Zn₆Mg₂Cs₂As₅P [#42] by DFT-r2SCAN → hole eff. mass (directional harmonic avg.) 0.337 m_0, E_mix (ref. CsMgZn₃As₃ and CsMgZn₃P₃, both Pmm2) -0.793 meV atom⁻¹
AuCsH₃ [#139] by BEEF-vdW → hole eff. mass (directional harmonic avg.) 0.696 m_0